DFT results

## CH3CHNCH3* → CH3CNCH3* + H* on Ru(10-11)
harmonic transition-state theory on RPBE//rev-vdW-DF2 results
log10 of the forward rate constant in s⁻¹ (200 °C): 13.0
log10 of the forward rate constant in s⁻¹ (300 °C): 13.1
log10 of the forward rate constant in s⁻¹ (400 °C): 13.1
log10 of the backward rate constant in s⁻¹ (300 °C, per site at unit coverages): 6.0
log10 of the reaction probability per collision from the gas (300 °C): 0.0

## reaction Mo((CH3)3CN)(N(CH3)2)* → Mo((CH3)3CN)* + N(CH3)2* on Mo(321)
harmonic transition-state theory on RPBE//rev-vdW-DF2 results
remark: a ligand is bound by another atom than usual
log10 of the forward rate constant in s⁻¹ (200 °C): 3.9
log10 of the forward rate constant in s⁻¹ (300 °C): 5.6
log10 of the forward rate constant in s⁻¹ (400 °C): 6.8

## reaction RhCp(CO)2* → Rh(cyclo[CCHCHCHCH])(CO)2* + H* on Rh(111) precovered with 5.7 CO per nm², 1.57 nm² cell
harmonic transition-state theory on rev-vdW-DF2 results
remark: this method missed its lab check on clean surfaces' barriers; the barrier may be too high, as the path starts above the reactants' lowest state
log10 of the forward rate constant in s⁻¹ (200 °C): 6.2
log10 of the forward rate constant in s⁻¹ (300 °C): 7.3
log10 of the forward rate constant in s⁻¹ (400 °C): 8.1
log10 of the backward rate constant in s⁻¹ (300 °C, per site at unit coverages): 2.9
log10 of the reaction probability per collision from the gas (300 °C, if the layer doesn't block it): 0.0

## Al–Cl bond cleavage in Al(CH3CH(CH2)CH3)Cl2* yielding Al(CH3CH(CH2)CH3)Cl* and Cl* on the Al/Ir termination of IrAl(110)
harmonic transition-state theory on rev-vdW-DF2 results
remark: this method missed its lab check on barriers; the saddle has no imaginary mode on a rigid slab
log10 of the forward rate constant in s⁻¹ (200 °C): 9.5
log10 of the forward rate constant in s⁻¹ (300 °C): 10.1
log10 of the forward rate constant in s⁻¹ (400 °C): 10.5
log10 of the backward rate constant in s⁻¹ (300 °C, per site at unit coverages): 10.4
log10 of the reaction probability per collision from the gas (300 °C): 0.0

## N2 dissociation (N2* → 2 N*) on Ir(111) with 3.9 preadsorbed NH per nm², 1.03 nm² cell
harmonic transition-state theory on rev-vdW-DF2 results
remark: this method missed its lab check on clean surfaces' barriers; the layer rearranges into a lower form than its reference; the barrier may be far too high, as the path may not begin at the reactant's lowest pose; counts from the reactant's rearranged layer; the top may be too high, as its layer is in a higher form than the reactant's; the search may have missed a lower arrangement of the layer
log10 of the forward rate constant in s⁻¹ (200 °C): -18.1
log10 of the forward rate constant in s⁻¹ (300 °C): -12.8
log10 of the forward rate constant in s⁻¹ (400 °C): -9.1
log10 of the backward rate constant in s⁻¹ (300 °C, per site at unit coverages): -8.2

## reaction Cu(Me-amd)* → Cu* + Me-amd* on Al-terminated θ-CuAl2(001), Me-amd: N,N'-dimethylacetamidinate
harmonic transition-state theory on r²SCAN+rVV10//rev-vdW-DF2 results
remark: the same calculation in rev-vdW-DF2 missed its lab check on barriers; no saddle, as the path falls straight to the products
log10 of the forward rate constant in s⁻¹ (200 °C): 7.1
log10 of the forward rate constant in s⁻¹ (300 °C): 7.9
log10 of the forward rate constant in s⁻¹ (400 °C): 8.4
log10 of the reaction probability per collision from the gas (300 °C): 0.0

## the reaction CH3CH2CH2CH* → CH3CH2CH2C* + H* on Ni/Si-terminated NiSi(010) (axes b < a < c)
harmonic transition-state theory on RPBE//rev-vdW-DF2 results
log10 of the forward rate constant in s⁻¹ (200 °C): 5.1
log10 of the forward rate constant in s⁻¹ (300 °C): 6.6
log10 of the forward rate constant in s⁻¹ (400 °C): 7.6
log10 of the backward rate constant in s⁻¹ (300 °C, per site at unit coverages): 8.6

## reaction Al(CH2CHCH2)(N(CH3)2)2* → Al(CH2CHCH2)(N(CH3)2)* + N(CH3)2* on Al/Co-terminated CoAl(110)
harmonic transition-state theory on RPBE//rev-vdW-DF2 results
remark: the program warned about an electronic state
log10 of the forward rate constant in s⁻¹ (200 °C): 9.0
log10 of the forward rate constant in s⁻¹ (300 °C): 10.0
log10 of the forward rate constant in s⁻¹ (400 °C): 10.6